DFT results

Cd₃S₂Te(100) [Imm2, no. 44], 4.3 Å thick; EV93; VBM depth below vacuum: 5.43 eV
RhNi2Al3 [P4/mmm], Ag substituting for Ni, 1 in 8; SevenNet-0 (machine-learned potential); ΔE_sub: 1.53 eV
barium platinum silicide BaPt₄Si₄ [I4/m, no. 87], strontium-for-barium substitution, site fraction 1/4; r²SCAN+SOC (remark: doubtful: it includes the strain energy of another functional's geometry); ΔE_sub: 0.04 eV
B19 RhMo [Pmma, no. 51]; DFT-PBEsol; N(E) within ~0.2 eV of E_F: 0.771 states/eV per atom; average band velocity magnitude at E_F: 5.169 10⁵ m/s
Mo4SSe6Te [P3m1], neutral Se interstitial, 48-atom cell, from the pure elements; rVV10 (remark: doubtful: the cells may differ in a second way, such as a distortion that only some of them made, so their differences needn't come from the stated change); E_form: 2.24 eV
Sr₃Pt₈Zn intermetallic [Cm, no. 8], neutral strontium vacancy (next to 12 Pt and 4 Sr), 36 atoms per supercell; SOGGA11; N(E) within ~0.4 eV of E_F: 0.515 states/eV per atom
La₃Pt₂Cu₄ intermetallic [C2/m, no. 12], (110)-oriented surface, 7.9 Å thick; DFT-HSE06 (remark: doubtful: it includes the strain energy of another functional's geometry); γ_surf: 1.14 J/m^2
ordered AlP₀.₂₅As₀.₇₅ [Pmn2₁, no. 31], zinc-for-aluminum substitution (site 3 of 4), site fraction 1/16; DFT-r2SCAN; cell length a: 3.978 Å; unit-cell parameter b: 15.88 Å; cell length c: 5.637 Å; mean dopant-site bond length (CN = 4): 2.411 Å; volumetric strain based on volume per atom: -0.091 %
potassium nickel selenide K₂Ni₃Se₄ [Fddd, no. 70], (010)-oriented surface, 7.8 Å thick; DFT-r2SCAN; work function Φ: 4.28 eV
Ti₅V₇ intermetallic [P-3m1, no. 164], tantalum-for-titanium substitution (next to 6 V), site fraction 1/15; PET-OMat-S (machine-learned potential); ΔE_sub: -0.20 eV
NiSrTeO₆ [P312, no. 149], neutral interstitial strontium, 27 atoms per supercell; r²SCANh (remark: doubtful); calculated maximum bandgap in the neighbourhood of the Fermi energy: 0.793 eV
K2MnCl4Br2 [I4/mmm], (101) surface, 5.7 Å film; DFT-PBEsol; calculated bandgap: 1.16 eV
aluminium, (0001)-cut slab, t ≈ 14 Å, outermost Al atoms replaced with In; PBEsol+SOC (remark: doubtful); N(E) within ~0.2 eV of E_F: 0.467 states/eV per atom
ZrMoN2 [Pnma]; r²SCAN+SOC; N(E) within ~0.4 eV of E_F: 0.295 states/eV per atom
Pd₂NiZn intermetallic [P4/mmm, no. 123], neutral zinc-on-palladium antisite, 32 atoms per supercell; EV93; N(E) within ~0.4 eV of E_F: 0.891 states/eV per atom
scandium orthoaluminate, (010)-cut slab, slab thickness of about 8 Å, indexed in the ordered cell, Sc atoms nearest the surface replaced with Y; DFT-PBEsol; VBM depth below vacuum: 4.85 eV
monoclinic aluminium niobate [C2/m, no. 12], phosphorus-for-oxygen substitution (site 1 of 4), site fraction 1/32; GAM; net μ_spin per cell: 1 Bohr magnetons; largest on-site spin moment: 0.358 Bohr magnetons
MgAgCu intermetallic [P4/nmm, no. 129], iron-for-copper substitution, site fraction 1/8; DFT-PBEsol (remark: doubtful: the k-mesh, or the interpolation on it, may be too coarse); cell length a: 3.043 Å; cell length c: 10.07 Å
manganese silver sulfide MnAg₃S₄ [I-42m, no. 121], (100)-oriented surface, 11.2 Å thick; HSE12s; largest on-site spin moment: 3.760 Bohr magnetons
scandium cobalt hydride ScCoH₃ [Cmcm, no. 63], neutral scandium vacancy, 40-atom supercell, elemental reference states; DFT-HSE06 (remark: doubtful: it includes the strain energy of another functional's geometry); E_form: 4.43 eV
barium magnesium gold silicide Ba₂MgAu₆Si [R-3m, no. 166], (11-20)-oriented surface, 13.5 Å thick; SG4; N(E) within ~0.2 eV of E_F: 0.363 states/eV per atom
V₄Ru₄Ir₅ intermetallic [I4/m, no. 87]; DFT-PBEsol; single-crystal elastic constant C33: 462.8 GPa; single-crystal elastic constant C44: 202.2 GPa; Poisson's ratio (Hill): 0.285; v_L (polycrystal): 5.934 km/s; transverse acoustic velocity v_T in polycrystalline form: 3.252 km/s; θ_D^el: 453.1 K
L12 NbRu3 [Pm-3m], (311) surface, 4.6 Å film; DFT-PBEsol; N(E) within ~0.2 eV of E_F: 1.303 states/eV per atom
L12 Pt₃V, rhenium-for-platinum substitution, site fraction 1/24; SOGGA; N(E) within ~0.4 eV of E_F: 1.012 states/eV per atom; DOS spin polarization near E_F: 57.38 %; net μ_spin per cell: 8.922 Bohr magnetons; largest on-site spin moment: 1.357 Bohr magnetons
Ni₈PdAuSn₂ intermetallic [P-1, no. 2]; PET-OMat-S (machine-learned potential); E_f: -0.08 eV per atom
CrAl₅ intermetallic [C2/c, no. 15], gallium-for-aluminum substitution (next to 9 Al and 3 Cr), site fraction 1/30; DFT-r2SCAN; N(E) within ~0.4 eV of E_F: 0.347 states/eV per atom
Pt4S2Se3Te3 [Cm], sheet, 2 layers; r²SCAN+D3(BJ) (remark: doubtful); work function Φ: 4.22 eV
Sr2AuAl [R3m], (11-20) surface, 9.0 Å film; DFT-r2SCAN; work function Φ: 2.94 eV
LaAgGa₆ intermetallic [P4/mmm, no. 123], neutral silver vacancy, 32 atoms per supercell; r²SCAN+SOC; N(E) within ~0.4 eV of E_F: 0.278 states/eV per atom
La₂Rh₄GaSn₃ intermetallic [P-4m2, no. 115], neutral gallium-on-lanthanum antisite, 30 atoms per supercell; optB88-vdW; N(E) within ~0.4 eV of E_F: 0.602 states/eV per atom
hafnium carbide Hf₆C [P-31m, no. 162], neutral carbon vacancy, carbon-rich, 28 atoms/cell; OFR2 (remark: doubtful: it includes the strain energy of another functional's geometry); E_form: 2.13 eV
SrPd4Si2 [P42/mnm], neutral B interstitial, 28-atom cell, from the pure elements; DFT-r2SCAN; E_form: 1.16 eV